With DD-RSH-CAM, we obtain for Fe on a lattice site in c-Si a nearest-neighbour Fe–Si distance, charge state 0 of 2.42 angstrom, a Fe dopant offset from the lattice site at q = 0 of 0.04 angstrom, a nearest-neighbour Fe–Si distance, charge state -1 of 2.41 angstrom and a Fe dopant offset from the lattice site at q = -1 of 0.06 angstrom.

With r²SCAN, we obtain for interstitial Fe in zinc-blende GeSi (F-43m) a nearest-neighbour Fe–Si distance, charge state +1 of 2.41 angstrom.